Calculated properties

Ge dangling-bond defect of the Ge_2O≡Ge type near the interface of SiO₂ on Ge(001), 0.6 Å into the Ge from interface 1, total charge 0, reaction: Ge• + HCl → Ge-Cl + H by LC-ωPBE (remark: one path at one site in one model; the released atom ends up bonded, not free; an end point may not be fully relaxed; may include a change elsewhere in the stack; not checked against measurements) -> final-state energy on the reaction path, measured from the unreacted neutral dangling bond and isolated HCl 0.99 eV